Calculated properties

1. amorphous InGaZnO4 surface with 6.9 OH groups per nm², band of the Ga-O stretch of O bonded to Ga and Si (one mode per cell) at the reacting site before the step O-SiH2(NEt2)* + H2O → O-SiH2(OH)* + HNEt2 (earlier: SiH2(NEt2)2 binds at O-H and loses NEt2 as HNEt2), slab model with a cell area of 1.2 nm²: rev-vdW-DF2 (remark: not checked against measurements; one small patch, and a learned potential made the glass) infrared band strength per cell for out-of-plane polarisation 9.7 km/mol
2. clean Mo(110), band of the antisymmetric Mo-O stretch of O bonded to C and three Mo (one mode per cell) at the reacting site before the step OMe* → O* + CH3* (earlier: OMe is adsorbed alone), slab model with a cell area of 1.1 nm²: rev-vdW-DF2 (remark: not checked against measurements) infrared band strength per cell for out-of-plane polarisation 0.0 km/mol
3. amorphous SiO2 with 4.1 OH per nm², band of the bend of OH bonded to Si (mixed with the Si-O stretch of OH bonded to Si; 2 modes per cell) at the reacting site after the step O-H* + O-HfI3* → (O)2HfI2* + HI (earlier: HfI4 binds at O-H and loses I as HI), 1.5 nm² cell: r2SCAN+rVV10 (remark: not checked against measurements; one small patch, and a learned potential made the glass; the product may have lower forms; less sure, as it couples to atoms that were held) infrared band strength per cell for out-of-plane polarisation 34 km/mol
4. hydroxylated m-HfO2(-111) surface (OH coverage: 2.3 nm⁻² terminal, 2.3 nm⁻² bridging), band of the Hf-F stretch of F bonded to Hf and Mo (3 modes per cell) at the reacting site after the step O-H* + MoF6 → O-MoF5* + HF, slab model with a cell area of 1.3 nm²: r2SCAN+rVV10 (remark: not checked against measurements; other bonds also changed, which the equation doesn't show; the product may have lower forms; less sure, as it couples to atoms that were held) infrared band strength per cell for out-of-plane polarisation 8.9 km/mol
5. clean Cu(111), band of the umbrella of CH3 bonded to N (mixed with the antisymmetric deformation of CH3 bonded to Si; 2 modes per cell) at the reacting site after the step SiMe3(NMe2) → SiMe3* + NMe2*, slab model with a cell area of 0.9 nm²: rev-vdW-DF2 (remark: not checked against measurements; the product may have lower forms) infrared band strength per cell for out-of-plane polarisation 0.9 km/mol
6. MgO(111) covered with bridging OH at 13.1 per square nanometre, band of the Hf-O stretch of O bonded to Hf and three Mg (mixed with the Mg-O stretch of O bonded to Hf and three Mg; one mode per cell) at the reacting site after the step O-H* + Hf(NMe2)4 → O-Hf(NMe2)3* + HNMe2, slab model with a cell area of 0.9 nm²: r2SCAN+rVV10 (remark: not checked against measurements; the product may have lower forms) infrared band strength per cell for out-of-plane polarisation 140 km/mol
7. β-Si3N4(0001) covered with NH2 (6.0 nm⁻²) and NH (6.0 nm⁻²), band of the antisymmetric N-H stretch of hydrogen-bonded NH2 bonded to Si (one mode per cell) at the reacting site after the step N-H* + N-Hf(NH2)3* → (N)2Hf(NH2)2* + NH3 (earlier: HfCl4 binds at N-H and loses Cl as HCl, then NH3 replaces the grafted group's Cl with NH2, releasing HCl (three times)), slab model with a cell area of 1.5 nm²: DFT (PBEsol) (remark: not checked against measurements; the product may have lower forms) infrared band strength per cell for out-of-plane polarisation 6.0 km/mol
8. clean Co(0001), band of the symmetric Co-Mo stretch of Mo bonded to Cl, four Co and two O (mixed with the motion of the slab's own bonds; one mode per cell) at the reacting site after the step MoO2Cl2 → MoO2Cl* + Cl*, slab model with a cell area of 0.8 nm²: DFT (PBEsol) (remark: not checked against measurements; the product may have lower forms; less sure, as it couples to atoms that were held) infrared band strength per cell for out-of-plane polarisation 0.0 km/mol
9. bare Rh(111), band of the C-H stretch of CH3 bonded to N (the lower in wavenumber of 2 such; 2 modes per cell) at the reacting site after the step SiMe3(NMe2) → SiMe3* + NMe2*, 1.0 nm² cell: r2SCAN+rVV10 (remark: not checked against measurements; the product may have lower forms) infrared band strength per cell for out-of-plane polarisation 1.7 km/mol
10. AlN(10-10), with one NH2 on each top Al and one H on each top N, band of the rock of NH2 bonded to Al (mixed with the Al-N stretch of NH2 bonded to Al; 4 modes per cell) at the reacting site before the step N-H* + Hf(NMe2)4 → N-Hf(NMe2)3* + HNMe2, 0.9 nm² cell: DFT (PBEsol) (remark: not checked against measurements; less sure, as it couples to atoms that were held) infrared band strength per cell for out-of-plane polarisation 72 km/mol
11. bare Ir(111), band of the skeletal bend at C bonded to three C and Pt (mixed with the skeletal bend at CH bonded to two C, Ir and Pt; Ir-C stretch of CH2 bonded to C and Ir; the 2nd highest in wavenumber of 3 such; one mode per cell) at the reacting site after the step Pt(MeCp)Me3 → C9H15Pt* + H* (Pt(MeCp)Me3 dissociates at a C-H bond of the ring's methyl), 1.0 nm² cell: r2SCAN+rVV10 (remark: not checked against measurements; the product may have lower forms) infrared band strength per cell for out-of-plane polarisation 4.2 km/mol
12. clean (2 × 1) Si(001) surface, band of the Ge-B stretch of BH2 bonded to two Ge (the higher in wavenumber of 2 such; one mode per cell) at the reacting site after the step BH3(g) → BH2* + H* (at the two atoms of one dimer (bare Ge and bare Ge)), slab model with a cell area of 2.4 nm²: DFT (PBEsol) (remark: not checked against measurements; the product may have lower forms; rough, from few k-points) infrared intensity per cell, sum of the two in-plane polarizations 30 km/mol